Simulation summary

According to optB86b-vdW, HfSiO4 (R-3m) has a calculated minimum direct band gap of 1.737 eV.